## Mg3HfPd4 in P4/mmm, No. 123, Mg(Pd) (q = 0) (next to 8 Mg and 6 Pd), 32-atom cell, from the pure elements
BEEF-vdW results
formation enthalpy: 1.4 eV